Computed values

compound	case	functional	remark	isotropic ²⁹Si hyperfine coupling a [MHz]	axial ²⁹Si hyperfine coupling b (A∥ = a + 2b) [MHz]
diamond cubic silicon	C_i-B_Si associate, charge 0, spin 1/2, about C2v symmetry, nucleus: Si with 4 Si at 2.34 to 2.36 Å, 3.37 Å from the atom with the most spin, mean of 4 alike	HSE06 hybrid DFT	the isotropic part lacks core polarization	-30.5	-3.00